DFT results

Crystal, Space group, Functional, Remark, Theoretical energy band gap [eV]
La3Sc2Se7, C2/m, r2SCAN+rVV10, -, 0.00
Cl2 F2 In1 Rb1, P4/mmm, r2SCAN+rVV10, -, 4.07
Au1 O3 Sc1, Cmmm, DFT (r2SCAN), -, 1.00
F6 Li2 Pd1, P42/mnm, hybrid DFT (HSE06), -, 4.28
K2 O10 U1 W2, Pnma, hybrid DFT (HSE06), -, 4.02
La1 Na2 Pu1 S4, P2/m, hybrid DFT (HSE06), -, 2.20
Fe1 Ge2 O7 Sr2, P21212, hybrid DFT (HSE06), -, 2.02
As2 I2 Se1 Te1, Pm, r2SCAN+rVV10, -, 1.18
Fe2 H3 K1 Mo2 O10, C2/m, hybrid DFT (HSE06), -, 2.72
Sb3 Sc1 Te6, R-3m, hybrid DFT (HSE06), -, 0.98
Ni6Cu5Zn, Immm, DFT (r2SCAN), -, 0.00
ScNi3C, Pm-3m, DFT (r2SCAN), -, 0.00
Cr1 Pd4 Pt1, Pmmm, DFT (r2SCAN), -, 0.00
Cu2 La1 O2 Pr1 S2, P4mm, hybrid DFT (HSE06), 4f levels left out, 2.91
Sb1 Se5 Y6, C2/m, r2SCAN+rVV10, -, 0.00
Cl8 Co2 Li1 Tl3, P-3m1, r2SCAN+U+rVV10, -, 3.31
As1 I6 K2 Li1, R-3, r2SCAN+rVV10, -, 2.22
Ca1 F1 Na1 O1, P4/mmm, hybrid DFT (HSE06), -, 5.16
Nb1 O8 Sc1 Si2, I-4m2, hybrid DFT (HSE06), -, 4.49
CsWF7, Pa-3, hybrid DFT (HSE06), -, 6.46
paraelectric Sn2P2S6, -, hybrid DFT (HSE06), -, 2.43
Zr4IrGa, P4/mcc, DFT (r2SCAN), -, 0.00
As2 Ba1 Pt2, C2/m, hybrid DFT (HSE06), -, 0.00
Zr2Co2Ir, Immm, DFT (r2SCAN), -, 0.00
C1 Cr1 K1 O7 P1, P21, hybrid DFT (HSE06), -, 2.28
Ba4 Nb4 O11, P4/mmm, hybrid DFT (HSE06), -, 0.00
C6 Fe1 Fr2 Mn1 N6, Fm-3m, hybrid DFT (HSE06), -, 4.92
Cu1 Fe1 H6 Li3, R-3m, hybrid DFT (HSE06), -, 3.29
Pu3 S8 Tl4 Zr1, R-3m, r2SCAN+rVV10, -, 0.00
Ag2 Al1 F6 Tl1, R-3, hybrid DFT (HSE06), -, 4.22
Cl5 O1 Rb2 Re1, I4mm, hybrid DFT (HSE06), -, 2.15
Li2Nb(PO4)2, Pnnm, DFT (r2SCAN), -, 0.84